Computed values

We ran BEEF-vdW on CuAsSe4 (space group C2/m) (+5.4% shear strain between [100] and [010]) and found that its mean density of states in a window of roughly ±0.2 eV centred on EF is 0.532 states/eV per atom.
When Pt5SnSb (space group P4/mmm) is calculated with PBEsol, the mean density of states in a window of roughly ±0.2 eV centred on EF is 0.434 states/eV per atom.